DFT results

We ran r²SCAN+D3(BJ) on C10H10Br6IN2P [C2/m] (remark: doubtful) and found that its hole effective mass (harmonic mean over directions) is 1.362 mₑ. We ran LAK on CsInS2 [R-3m] (on the lattice of CsScS2) and found that its hole effective mass (harmonic mean over directions) is 0.765 mₑ. When CdP2 [Pna21] is calculated with TASK, the hole effective mass (harmonic mean over directions) is 0.548 mₑ. We ran r2SCAN on AgSi2AsP2 [Cc] and found that its hole effective mass (harmonic mean over directions) is 0.277 mₑ.